DFT results

According to DFT-r2SCAN, AcAuAsH (P3m1) has a cell length a of 4.460 Å and a c of 4.679 Å.
According to DFT-PBEsol, tetragonal CaNi2Ga2(100) surface (I4/mmm, No. 139) (slab thickness = 6.1 Å) has an E_surf of 1.23 J m⁻².
According to DFT-r2SCAN, Zr substituting for Y (site 2 of 2) in Y4ZnC2Bi (P-6m2) (1 in 16) has an electronic density of states near the Fermi level (within about 0.4 eV) of 0.580 states/eV per atom.
According to DFT-PBEsol, cubic Mn4FeRh7Si4 (P-43m, No. 215) (remark: doubtful: the cell and its end members may not have kept one structure) has a formation energy referenced to the Fm-3m phases of MnFe2Si and MnRh2Si of 4.401 meV per atom.